* MgSc3CrZr3N8 in P2/m: r²SCAN (remark: the magnetic order is undecided) net magnetization 0.00 μB/atom
* Ni3Zn2Ga in P-3m1: r²SCAN net magnetization 0.00 μB/atom
* BaY4Ge3Si2O17 in P21/m: HSE net magnetization 0.00 μB/atom
* CsGaP2 in P212121: r²SCAN net magnetization 0.00 μB/atom